DFT results

compound, method, shortest distance across the interface [Å], interfacial dipole shift [eV]
film of FeCo(110) on Cs2PtCl6(110), r²SCAN+rVV10, 2.35, -0.322